Computed values

When Ar trapped at a vacancy of Ti in titanium monosilicide (Pnma) (Ar adjacent to 7 Si and 4 Ti, E_f(vacancy) included, reference states: Ar gas for the solute, pure Ti for the removed atom) is calculated with r2SCAN+rVV10 on rescaled r2SCAN geometries (remark: not checked against measurements), the solution energy without ZPE correction is 9.17 eV and the E_sol incl. r2SCAN ZPE is 9.21 eV. We ran HSE06 hybrid DFT on Zn on Al's site next to interstitial H in wurtzite AlN (P63mc) (charge +1, spin 1/2, about Cs symmetry, nucleus: Al with 4 N at 1.87 to 1.90 Å, 1.9 Å from the atom with the most spin, mean of 2 alike) and found that its ²⁷Al quadrupolar coupling constant is 3.42 MHz, its EFG asymmetry (Vxx − Vyy)/Vzz is 0.77, its net spin within the atom's Voronoi cell is -0.002 electrons, its net s-electron spin within the atom's projector augmented-wave sphere is -0.003 electrons, its integrated p spin density inside the atomic PAW sphere is -0.004 electrons and its atomic d spin population ρd (PAW sphere) is 0.004 electrons. When Vac_Ti in rutile titanium dioxide (P4_2/mnm) (μ_tot(q = -3) = 1 μB, μ_tot(q = -4) = 0 μB) is calculated with HISS (remark: one charge is never the lowest (negative U); depends on the cell's size; from an extrapolated curve; such values missed their lab check), the E_rel (q = -3, from the q = -4 geometry) is 1.69 eV and the dimensionless Huang–Rhys coupling constant S for the defect relaxing in charge state -3 from its charge -4 geometry is 40. We ran HSE06 hybrid DFT on F on O's site next to F on O's site in HfZrO4 (Pc) (polar orthorhombic phase, Hf and Zr in alternate (001) planes, charge +1, spin 1/2, on the O site with 1 Hf and 2 Zr at a mean 2.11 Å and the O site with 2 Hf and 1 Zr at a mean 2.11 Å, about C1 symmetry, nucleus: F with 2 Zr at 2.18 to 2.30 Å, 1 Hf at 2.23 Å and 1 O at 2.47 Å, part of the defect, 2.18 Å from the atom with the most spin) (remark: this charge is never the stable one; in a test radical the isotropic part was over 25% off the all-electron value) and found that its smallest-magnitude principal value of the ¹⁹F hyperfine tensor is -14.0 MHz, its intermediate-magnitude principal value of the ¹⁹F hyperfine tensor is -15.2 MHz, its largest-magnitude ¹⁹F HFC tensor principal component is 26.8 MHz and its core contribution to the ¹⁹F Fermi-contact hyperfine coupling is -4.90 MHz. When an In atom (bonded to 5 O; 3.55 Å from the defect) at an O vacancy (charge +2; the missing O was bonded to 4 In; nearest metals In at 2.1 Å, In at 2.2 Å, In at 2.4 Å, In at 2.6 Å and In at 3.5 Å) in amorphous indium gallium oxide with an atomic In:Ga ratio of 3:1 is calculated with LAK on r2SCAN geometries (remark: such values missed their lab check, which had only other elements; a learned potential made the glass; the structure isn't a minimum in HSE06), the ¹¹⁵In quadrupolar coupling constant C_Q is 283 MHz. When the band of the antisymmetric Hf-O stretch of OH bonded to Hf (mixed with the bend of OH bonded to Hf; the higher in wavenumber of 2 such; one mode per cell) at the reacting site before the step O-H* + O-Hf(OH)3* → (O)2Hf(OH)2* + H2O (earlier: HfCl4 binds at O-H and loses Cl as HCl, then H2O replaces the grafted group's Cl with OH, releasing HCl (three times)) on hydroxylated α-Al2O3(0001), with 15.3 bridging OH per nm² (1.4 nm² cell) is calculated with rev-vdW-DF2 (remark: not checked against measurements), the integrated IR absorption intensity per cell, polarised along the surface normal is 14 km/mol. We ran HSE06 on r2SCAN geometries on an O atom (bonded to 1 Ga and 2 Zn; 3.90 Å from the defect) at interstitial H (charge +1; as a hydroxyl; nearest metals Ga at 2.4 Å, Ga at 2.5 Å, Zn at 2.8 Å, In at 3.4 Å and Zn at 3.5 Å) in amorphous mixed oxide of indium, gallium and zinc in the atomic proportions 1:3:6 (remark: such values missed their lab check; a learned potential made the glass) and found that its ¹⁷O quadrupolar coupling constant C_Q is 5.47 MHz. We ran HSE06 hybrid DFT on Bi on Al's site in rhombohedral LaAlO3 (R-3c) (in its lowest form at each charge) (remark: rough, as the host's stress is far from linear; not checked against measurements) and found that its defect level E(+2/0) − Ev, hydrostatic strain with ΔV/V₀ = -1.5% is 3.084 eV, its defect level E(+2/0) − Ev, hydrostatic strain with ΔV/V₀ = +1.5% is 2.867 eV, its defect level E(+2/0) − Ev, (001) biaxial strain of +2% is 2.548 eV and its ε(+2/0) − E_VBM under [100] uniaxial stress at -1% strain is 2.956 eV. When AlH2I on Al-terminated D0₂₃-ZrAl3(110) is calculated with RPBE//rev-vdW-DF2 (remark: the same calculation in rev-vdW-DF2 missed its lab check on binding energies), the adsorption free energy in the harmonic approximation at 200 °C and 10 Pa is -0.43 eV, the adsorption free energy in the harmonic approximation at 300 °C and 10 Pa is -0.16 eV and the adsorption free energy in the harmonic approximation at 400 °C and 10 Pa is 0.11 eV. We ran r2SCAN meta-GGA on Ti diffusion along the coincidence interface of Mo(110) with Si-terminated 3C-SiC(111) (near-coincidence 6:5 cell, rotated through 19.5°, SiC layer under 2.3% and 0.2% in-plane strain) (remark: this method missed its lab check; an idealized interface) and found that its E_segr vs the solute in its ground-state site in bulk Mo (<0 = bound) is -0.19 eV. We ran r2SCAN+rVV10 on the etch step CH3F(g) → CH3 (on 1 P) + F (on 1 In) (CH3F breaking its C-F bond) on clean (110) surface of InP (cell area 1.47 nm²) and found that its change in zero-point energy from the adsorbed state to the transition state is -0.04 eV, its zero-point vibrational energy correction to the TS energy, with separated reactants as the zero of energy is -0.01 eV, its zero-point correction to the adsorption energy before reaction is 0.04 eV and its zero-point energy correction to the reaction energy, from separated reactants to product is -0.01 eV. When the reaction HfI4* + SiI3* → HfI3* + SiI4* on Si-terminated HfSi(210) (axes b < c < a) is calculated with harmonic transition-state theory on RPBE//rev-vdW-DF2 (remark: an adsorbate has partly split; a pose with a barely broken bond is lower; close to its periodic image, so may depend on the cell's size; the barrier may be too low, as DFT didn't follow the whole path; a much lower path may exist), the log10(k_rev/s⁻¹) at 300 °C, per site at unit coverages is 7.6.